DFT results

Calculations on gaseous FeMe2⁻ (quartet, anion of: dimethyliron) with ωB97X-D3(BJ) yield a vibrational zero-point energy of 1.803 eV.

With r²SCAN on r²SCAN+rVV10 geometries, we obtain for a free-standing (101) film of 8 cation layers cut from polar orthorhombic (Pca21) ZrO2 (polar axis c, 1×2 cell, with 1 × (OH⁻ added on the positive face and H⁺ added on the negative face) per 74 Å² cell) (remark: not checked against measurements; sensitive to the arrangement of H) a vacuum level difference between the polar faces (positive minus negative) of -0.84 eV.

With r²SCAN+rVV10 on rev-vdW-DF2 geometries, we obtain for an ordered monolayer of the thiol C11H24OS (R-SH → RS* + H*, R = 11-hydroxyundecyl, H* on a surface anion) on bare monoclinic HfO2(-111) (4.58 molecules per nm², 2 per cell) (remark: not checked against measurements; protons moved, so the layer isn't quite the equation's product) a ΔE_rxn per molecule (vs uncoated surface + gas, negative if favourable) of -2.30 eV.

With transition-state theory on optB88-vdW//r²SCAN+rVV10, we obtain for the reaction Ru(EtCp)* + H2 → RuH* + EtCpH on amorphous SiO2 with 4.1 OH per nm², carrying the product of O-H* + Ru(EtCp)(dmpd) → O-Ru(EtCp)* + Hdmpd (1.45 nm² cell, gas at 10 Pa) (remark: not checked against measurements; a structure isn't fully relaxed; one patch of a glass that a learned potential made; the precursor's own reaction is doubtful; the reference surface isn't in its lowest form; the reference surface relaxed to a lower form; the slab has a lower form; with estimated vibrations) an E_a for desorption of the gaseous product (Arrhenius, 250 °C) of 3.81 eV and a decadic logarithm of the rate constant for release of the gaseous product from the surface in s⁻¹ at 250 °C of -17.4.

Calculations on N2 adsorbed on Ru(10-15) with rev-vdW-DF2 (remark: this method missed its lab check on binding energies) yield a harmonic Gibbs free energy of adsorption at 10 Pa and 200 °C of 0.16 eV, a harmonic Gibbs free energy of adsorption at 10 Pa and 300 °C of 0.41 eV and a harmonic Gibbs free energy of adsorption at 10 Pa and 400 °C of 0.66 eV.

Calculations on gaseous TiCl3(OtBu) (name: (tert-butoxo)trichlorotitanium) with ωB97M-V//ωB97X-D3(BJ) (remark: not checked against measurements) yield a vertical ionization energy of 10.93 eV, a vertical electron affinity EA_v of 1.61 eV, an electron affinity (adiabatic) of 2.38 eV and an E(neutral) − E(anion) at the anion's equilibrium geometry of 2.97 eV.

Calculations on the polar Pca2₁ phase of ZrO₂ with 12.5 cat.% Lu and 12.5 cat.% Ta (stress-free, one quasi-random Zr24Lu4Ta4O64 cell) with r²SCAN+rVV10 (remark: not checked against measurements) yield an a of 5.266 angstrom, a b of 5.058 angstrom and a c-axis lattice constant of 5.084 angstrom.

With r²SCAN+rVV10, we obtain for tetrakis(dimethylamido)hafnium adsorbed on a full inhibitor layer of 3-hexyne (bound by hexyne → C6H9* + ½ H2; 2.8 per nm²), less one molecule per cell, on pristine (100) surface of TiN (1.78 nm² cell) (remark: its electronic state is in doubt) a shortest distance from the molecule's H to the surface's Ti of 2.32 angstrom, a precursor Hf height above the top non-hydrogen atom of the undisturbed layer of 1.3 angstrom and a q_Bader of the adsorbed molecule of 0.01 e.

Calculations on H at an interstitial site in amorphous InGaZnO₄ formed by cooling at 270 K/ps (168-atom sample no. 7, Fermi level at the conduction band minimum, against ½H2) with HISS (remark: a learned potential made the glass; the activation energy is too high, to judge by measurements) yield a sum of the lowest formation energy and the long-range migration barrier, charge +1 of 0.67 eV.

Calculations on a C atom (bonded to 2 O and C) of intact adsorbed acetic acid on a-Al₂O₃ (7.2 F/nm²) (coverage 0.90 per nm²) with r²SCAN on r²SCAN+rVV10 geometries (remark: one small patch, and a learned potential made the glass; the surface is metastable, as it has a lower form; less sure, as electrons probably drifted into a level that the hole pulls down) yield an atoms-in-molecules (AIM) charge on C with the core vacancy present and its charge counted of 0.53 e and a ΔN_Bader of the adsorbate (core-hole state minus ground state, overestimates charge transfer) of 0.30.

With r2SCAN meta-GGA, we obtain for Y,Ce-codoped polar orthorhombic (Pca2_1) ZrO₂ with Y on 6.25% and Ce on 3.12% of the cation sites and compensating vacancies on 1.56% of the O sites (stress-free, one quasi-random Zr29Y2CeO63 cell, lowest unconstrained path found for polarization reversal in 32 formula units) (remark: not checked against measurements) a ferroelectric switching energy barrier of 26.7 meV per formula unit.

Calculations on SiH(ads) on Mo(110) (1.12 nm² cell) with optB88-vdW//rev-vdW-DF2 yield a ΔE_f per adsorbate at 14.3 nm^-2 vs. SiH₄(g) and H₂(g), mean of -0.84 eV.

With r²SCAN+rVV10, we obtain for the reaction HfCl4 → HfCl3* + Cl* at a full inhibitor layer of bis(dimethylamino)dimethylsilane (bound by SiMe2(NMe2)2 → SiC4H12N* + C2H6N*; 1.3 per nm²), less one molecule per cell, on clean W(110) surface (1.48 nm² cell) a q_Bader of the reacting W atom at the transition state of -0.01 e, a q_Bader of the reacting Hf atom at the transition state of 1.83 e and a q_Bader of the reacting Cl atom at the transition state of -0.68 e.

Calculations on an In atom (bonded to 5 O; 3.79 Å from the defect) at interstitial H (charge -1; as a hydroxyl; nearest metals Ga at 2.4 Å, Zn at 2.6 Å, Ga at 2.6 Å, Ga at 2.6 Å and In at 2.9 Å) in amorphous In-Ga-Zn-O (In:Ga:Zn = 2:1:1) with LAK on r²SCAN geometries (remark: such values missed their lab check, which had only other elements; a learned potential made the glass; the structure isn't a minimum in HSE06; metals trap two of the electrons, and in HSE06 such forms are almost never as stable as charge +1; includes a lasting rearrangement of the glass) yield a ¹¹⁵In C_Q of 75 MHz.

With rev-vdW-DF2, we obtain for the reaction HCl* → Cl* + H* on Al/Sc-terminated Al3Sc(111) precovered with 8.6 Cl per nm² (1.16 nm² cell) (remark: this method missed its lab check on clean surfaces' barriers; the clean surface's value is doubtful; it binds differently on the clean surface) a ΔΔE_TS (covered − clean, each vs. gas phase) of 0.50 eV.

With PBEsol on rescaled r²SCAN geometries, we obtain for a freestanding 1.18 nm (001) film of NbAs [I4₁md] (8 atomic layers, unlike faces with the top one Nb-terminated, with 8.3 N atoms/nm² adsorbed in an ordered layer on the top face, 300 K, current along the less conductive in-plane <100> axis) (remark: not checked against measurements) a ballistic-limit G/W of 5.25 G₀/nm, a specific ballistic conductance G_b/A of 0.348 ×10¹⁵ S/m², a ballistic conductance per unit area relative to bulk of 6.41, a conductivity relative to bulk at the same constant relaxation time of 4.41 and a ballistic conductance relative to the clean film along the same crystal direction of 0.952.